Relaxed structures from a DFT study of an O vacancy near the interface of monoclinic HfO2(001) on amorphous SiO2

They can include metastable forms and reference structures, such as a clean host or a free molecule. Learned potentials proposed many of the starting structures, and made any amorphous part.

A reaction's end (H2Hf50O177Si39, charge +2), relaxed in HSE06:
268
Lattice="11.4649 0 0 0.1224 11.5557 0 0 0 26.6217" pbc="T T T"
O 0.519 4.074 0.036
O 10.485 1.828 0.084
O 2.879 8.638 0.076
O 7.937 8.845 0.093
O 3.439 11.316 0.081
O 1.188 6.727 0.21
O 6.12 4.141 0.288
O 2.773 2.289 0.497
O 9.642 5.284 0.541
O 0.588 9.299 0.493
O 7.449 0.259 0.604
Hf 5.684 11.401 0.628
O 5.464 7.003 0.742
Hf 3.553 6.779 0.907
Hf 9.993 9.017 0.944
Hf 0.773 2.234 1.193
Hf 7.728 4.5 1.211
Hf 9.114 0.799 1.379
Hf 4.696 3.187 1.359
Hf 2.394 10.096 1.528
Hf 0.121 5.585 1.565
O 3.592 4.906 1.747
Hf 6.814 8.005 1.65
O 1.178 0.312 1.764
O 8.289 2.699 1.797
O 5.827 9.734 1.866
O 10.623 7.358 1.994
O 5.456 1.46 2.355
O 7.735 6.174 2.445
O 10.114 10.702 2.384
O 0.896 3.777 2.527
O 3.269 8.356 2.557
O 10.809 1.754 2.721
O 8.605 8.68 2.698
O 6.288 4.036 2.806
O 1.648 6.272 2.832
O 3.83 10.963 2.781
O 3.523 2.854 3.21
O 10.321 5.124 3.231
O 8.132 0.569 3.269
O 1.232 9.739 3.261
O 5.881 7.591 3.477
Hf 0.199 0 3.619
Hf 7.126 2.298 3.647
Hf 2.611 4.622 3.663
Hf 9.48 6.973 3.674
Hf 4.818 9.35 3.718
Hf 3.956 1.056 3.998
Hf 10.843 3.358 4.124
Hf 6.301 5.698 4.14
Hf 1.752 7.936 4.105
Hf 8.649 10.309 4.064
O 1.918 0.8 4.395
O 6.637 10.048 4.443
O 8.84 3.042 4.498
O 4.305 5.405 4.465
O 11.207 7.577 4.554
O 5.845 1.32 5.027
O 10.524 10.554 5.033
O 1.287 3.642 5.09
O 8.198 5.937 5.103
O 3.625 8.253 5.15
O 11.133 1.472 5.325
O 8.924 8.393 5.343
O 4.356 10.721 5.342
O 6.584 3.784 5.368
O 2.049 6.077 5.413
O 3.579 2.051 5.885
O 1.349 8.972 5.926
O 8.266 11.31 5.919
O 10.485 4.387 5.952
O 5.941 6.6 6.038
Hf 1.582 1.746 6.242
Hf 8.467 4.07 6.302
Hf 3.918 6.373 6.34
Hf 10.828 8.65 6.292
Hf 6.266 10.976 6.262
Hf 9.879 0.447 6.675
Hf 5.304 2.751 6.677
Hf 0.765 5.062 6.745
Hf 7.681 7.365 6.748
Hf 3.091 9.667 6.718
O 2.096 11.449 7.024
O 8.957 2.264 7.143
O 4.341 4.536 7.119
O 6.689 9.133 7.088
O 11.299 6.857 7.204
O 10.855 10.313 7.627
O 6.201 1.067 7.657
O 1.631 3.364 7.705
O 8.552 5.665 7.757
O 3.978 7.971 7.758
O 0.076 1.329 7.948
O 4.767 10.536 7.922
O 6.989 3.636 7.979
O 2.429 5.926 8.04
O 9.345 8.222 7.982
O 8.826 0.133 8.527
O 4.253 2.431 8.515
O 2.012 9.326 8.543
O 11.136 4.708 8.636
O 6.649 7.046 8.673
Hf 1.064 11.132 8.84
Hf 7.887 1.9 8.886
Hf 3.301 4.198 8.906
Hf 5.643 8.816 8.906
Hf 10.229 6.52 8.963
Hf 4.686 0.603 9.259
Hf 0.119 2.883 9.347
Hf 9.369 9.872 9.298
Hf 7.046 5.203 9.378
Hf 2.461 7.561 9.415
O 2.679 0.291 9.633
O 7.382 9.544 9.706
O 5.044 4.9 9.838
O 9.614 2.528 9.909
O 0.49 7.117 9.906
O 11.245 10.139 10.18
O 6.568 0.849 10.253
O 1.957 3.223 10.306
O 8.908 5.466 10.414
O 4.388 7.732 10.388
O 0.435 1.018 10.539
O 7.31 3.322 10.539
O 5.117 10.209 10.505
O 2.789 5.587 10.646
O 9.662 7.962 10.621
O 4.292 1.627 11.053
O 8.956 10.931 11.134
O 2.077 8.691 11.197
O 11.217 3.949 11.447
Hf 2.308 1.161 11.505
O 6.645 6.13 11.455
Hf 9.168 3.659 11.629
Hf 4.669 5.899 11.612
Hf 7.042 10.451 11.57
Hf 0.103 8.243 11.693
Hf 6.101 2.197 11.784
Hf 10.739 11.535 11.813
Hf 1.59 4.551 11.929
Hf 3.86 9.397 11.905
Hf 8.418 7.066 11.966
O 7.462 8.697 12.339
O 2.976 11.057 12.265
O 4.972 3.861 12.505
O 1.232 6.63 12.69
O 11.034 9.838 12.671
O 9.62 1.669 12.785
O 2.513 2.852 12.815
O 7.184 0.667 12.857
O 7.606 3.069 13.04
O 3.88 7.579 12.972
O 0.695 0.634 13.134
O 9.167 5.107 13.091
O 10.258 7.246 13.139
O 5.439 10.475 13.068
O 3.138 5.277 13.307
Si 3.961 3.078 13.545
O 4.76 1.576 13.569
Si 8.229 1.687 13.636
Si 2.592 6.782 13.606
H 0.764 3.58 14.097
Si 5.026 0.03 14.22
Si 9.743 6.107 14.217
H 0.546 4.266 14.313
O 1.573 9.772 14.259
Si 0.821 11.247 14.442
O 8.385 6.841 14.745
O 3.898 11.033 15.028
O 10.767 11.012 15.015
O 3.819 3.433 15.068
O 2.22 7.358 15.065
O 8.183 1.663 15.253
O 6.129 0.229 15.364
O 10.528 5.488 15.496
Si 1.591 8.777 15.553
O 1.501 0.363 15.698
O 8.958 9.193 15.83
O 11.511 8.671 16.009
Si 8.373 7.715 16.123
Si 10.4 9.867 16.107
Si 6.873 1.369 16.223
Si 2.903 11.102 16.286
O 5.976 2.719 16.392
Si 4.575 3.546 16.487
O 6.875 7.732 16.619
O 4.746 5.132 16.718
O 2.477 9.567 16.658
Si 10.468 5.84 17.139
O 9.287 6.941 17.215
O 3.438 0.305 17.527
O 3.535 2.942 17.547
O 0.431 6.463 17.513
O 10.433 10.53 17.551
O 7.203 0.778 17.682
O 4.614 7.683 17.685
O 6.342 9.911 17.841
Si 4.318 6.101 17.949
Si 6.09 8.331 17.895
O 10.203 4.66 18.24
O 2.783 5.912 18.323
Si 3.108 1.641 18.395
O 1.54 1.621 18.74
Si 7.069 11.078 18.706
Si 1.35 6.374 18.847
Si 10.135 10.654 19.128
O 5.238 5.597 19.165
O 6.651 7.803 19.321
O 8.521 10.681 19.314
O 10.743 0.432 19.639
O 1.416 7.792 19.58
O 4.035 1.662 19.691
Si 10.823 4.405 19.768
O 0.713 5.281 19.838
O 10.811 9.404 19.903
O 6.01 11.343 19.885
Si 0.467 1.473 19.952
O 11.182 2.881 20.071
Si 6.228 6.45 20.1
O 7.507 5.542 20.383
Si 0.793 8.954 20.489
O 1.871 10.171 20.472
Si 4.889 0.75 20.707
O 9.859 4.851 20.98
O 1.292 1.027 21.287
O 5.917 1.696 21.497
O 5.433 6.784 21.47
Si 8.399 5.017 21.617
Si 2.278 11.237 21.638
O 3.886 11.522 21.599
O 5.251 4.163 21.956
O 0.604 8.481 22.027
O 7.782 3.598 22.162
Si 6.286 2.987 22.367
Si 5.034 5.654 22.553
O 8.355 6.163 22.78
O 3.539 5.777 23.08
O 1.779 10.579 23.052
Si 0.782 9.315 23.401
O 6.006 5.792 23.837
O 6.056 2.466 23.892
O 10.811 9.804 23.932
Si 7.385 6.571 24.027
O 10.129 0.684 24.308
O 1.681 4.689 24.349
O 7.099 8.133 24.264
O 11.231 2.969 24.397
Si 3.2 5.151 24.538
O 8.298 10.37 24.459
O 3.523 1.407 24.569
O 1.338 8.367 24.584
O 10.669 5.471 24.756
Si 9.82 10.744 24.771
Si 4.796 2.413 24.876
O 4.11 3.861 24.922
Si 0.31 4.345 25.048
Si 11.084 1.598 25.184
Si 7.28 9.399 25.267
O 8.103 6.005 25.377
O 1.12 1.071 25.669
O 3.451 6.202 25.682
O 5.954 10.197 25.682
Si 9.666 6.191 25.787
Si 2.756 1.084 25.96
O 10.129 7.697 26.006
Si 1.382 8.202 26.179
O 5.195 1.811 26.351
O 9.971 10.752 26.393
